Calculated properties

* gas-phase dissociative ionization e⁻ + Hdmae → (CH3)2NCHCH2OH + H⁺ + 2 e⁻, parent molecule: 2-dimethylaminoethanol: r²SCAN-D4//ωB97X-D3(BJ) thermodynamic threshold (T = 0 K) 17.26 eV
* BN (space group F-43m), vacancy of B, charge -2, spin 1/2, about C3v symmetry, nucleus: N with 3 B at 1.52 Å, with the most spin: r²SCAN on HSE06 geometries ¹⁴N NQCC 2.13 MHz, net spin within the atom's Voronoi cell 0.624 electrons
* aqueous cleavage of the Si-O bond of Si(OH)2-O in the ring Si(OH)2O(SiH2O)4 (a cluster model of SiO2) by HF with H3O⁺, 3 further explicit waters, etchant at 1 mol/L, its parts already together, an alternative to the lowest path found, associative path: ωB97M-V/C-PCM//B3LYP-D4 (remark: this method missed its lab check) Gibbs free energy of activation ΔG‡ at 25 °C for the greatest climb from the reactants or any previously reached minimum 72.5 kJ mol⁻¹
* surface decomposition of AlHCl* to AlCl* + H* on the Al termination of θ-CuAl2(001): optB88-vdW//rev-vdW-DF2 (remark: this method puts whole depositions too far uphill) ΔE_rxn (species adsorbed separately) 0.38 eV
* MoOCl4* → MoOCl3* + Cl* on Mo(110): optB88-vdW//rev-vdW-DF2 (remark: the same calculation in rev-vdW-DF2 missed its lab check; the saddle has no imaginary mode on a rigid slab; it probably has a faster way to split; the saddle is mainly another motion than the bond's breaking) activation energy from the adsorbed reactant 0.00 eV, apparent activation barrier, referenced to the gas-phase reactant -5.98 eV
* F-doped silicon oxide (SiOF) with 7 at.% F (amorphous Si36F8O68 model), one He atom, at one cell's bottleneck, in a ring of 9 Si and 9 O atoms, centred 1.73 Å from the nearest atom of the undisturbed glass, closest contact He to F 2.23 Å, at the transition state: r²SCAN+rVV10 (remark: the glass is a bond-switching model) Bader charge on He -0.01 e, max. atomic displ. (host atoms) 0.56 Å, glass strain energy 0.12 eV
* bare Pt(111) surface, reaction BuPO3H2 → C4H10O3P* + H* (by C-H scission; BuPO3H2 = butylphosphonic acid), 1.07 nm² cell: optB88-vdW//r²SCAN+rVV10 (remark: r2SCAN+rVV10 missed its lab check on barriers; its electronic state is in doubt) E_a from the adsorbed state 1.07 eV, transition-state energy relative to the separated reactants -0.34 eV
* gas-phase dissociation CH2Ph⁻ → Ph + CH2⁻, parent molecule: benzyl radical: ωB97M-V//ωB97X-D3(BJ) (remark: not checked against measurements) energy of dissociation at 0 K 5.52 eV
* bare (-111) surface of monoclinic HfO2, band of the skeletal bend at N bonded to two C and two Hf (mixed with the antisymmetric Hf-N stretch of N bonded to two C and two Hf; skeletal bend at Hf bonded to N and six O; the lower in wavenumber of 2 such; one mode per cell) at the reacting site after the step SiMe3(NMe2) → SiMe3* + NMe2*, 1.3 nm² cell: rev-vdW-DF2 (remark: such values missed their lab check in r2SCAN+rVV10; the product may have lower forms; less sure, as it couples to atoms that were held) harmonic wavenumber 364 cm-1
* interstitially incorporated H close to where the SiO2 film meets the Si(001) substrate in model 2, 0.4 Å into the Si from interface 2, bonded to 2 Si at charge +1, bonded to 1 Si at charge -1: HSE06 (remark: one site in one model) net spin moment of the cell at charge -1 0.00 Bohr magnetons, shortest bond length of the H atom, to Si, charge state -1 1.495 Å, IAO-based partial atomic charge on H at total charge -1 -0.14 e
* a-In-Ga-O (cation ratio In:Ga = 2:1), O atom (neighbours Ga at 1.87 Å (which has 4 O), Ga at 1.88 Å (4 O), In at 2.15 Å (5 O); 1.97 Å from the defect) at an O vacancy (charge 0; the missing O was bonded to 3 In and 1 Ga; nearest metals In at 1.7 Å, In at 2.0 Å, Ga at 2.2 Å, In at 2.7 Å and Ga at 3.3 Å): r²SCAN ΔSCF (remark: not checked against measurements; a learned potential made the glass; includes a lasting rearrangement of the glass) oxygen 1s core-level binding energy minus its mean value in the film without defects 0.87 eV
* aq. H2O2 oxidation of Ge(SiH3)(OH)2-SiH3 (Ge-Si bond, SiGe cluster model), 1 further explicit water, etchant at 1 mol/L, multistep oxidation: DLPNO-CCSD(T)/CBS//B3LYP-D4 plus ωB97M-V/SMD solvation (remark: this method missed its lab check; the change with temperature is unreliable; ωB97M-V's barriers for Ge and SiGe are far above those from measured etch rates) base-10 logarithm of the per-bond Eyring rate in s⁻¹ at 80 °C and an etchant concentration of 1 mol L⁻¹ -4.4
* SiH3SiH2SiH2 adsorbed on Ni/Si-terminated NiSi(111) precovered with 1.9 (Cp) per nm², 1.54 nm² cell: r²SCAN+rVV10//rev-vdW-DF2 (remark: the same calculation in rev-vdW-DF2 missed its lab check on clean surfaces) energy of formation from SiH4(g) and H2(g) -1.18 eV
* conversion of adsorbed NH3 and adsorbed iodine into adsorbed NH2 and adsorbed HI on Ru(0001): optB88-vdW//rev-vdW-DF2 (remark: the same calculation in rev-vdW-DF2 missed its lab check; only an estimate, as no saddle converged; the top lies below the separated reactants or products) transition-state energy relative to the separately adsorbed reactants 2.16 eV
* titanium(III) nitride (space group Fm-3m, #225), substrate-free layer, 0.85 nm thick, parallel to the (100) plane, 4 atomic layers, 300 K, current along [011]: RPBE on rescaled r²SCAN geometries (remark: not checked against measurements) G_ball/W (ΔE_F = -0.2 eV) 11.4 G₀/nm, G_ball/W (ΔE_F = -0.1 eV) 12.0 G₀/nm, G_ball/W (ΔE_F = +0.1 eV) 15.1 G₀/nm, G_ball/W (ΔE_F = +0.2 eV) 16.0 G₀/nm
* columbium (space group Im-3m, #229), in tension along [110], other stresses relaxed: RPBE Cauchy stress at 1% tensile strain 0.58 GPa, Cauchy stress at 2.5% tensile strain 1.33 GPa, Cauchy stress at 5% tensile strain 3.05 GPa, Cauchy stress at 7.5% tensile strain 5.85 GPa, Cauchy stress at 10% tensile strain 8.85 GPa, Cauchy stress at 12.5% tensile strain 11.9 GPa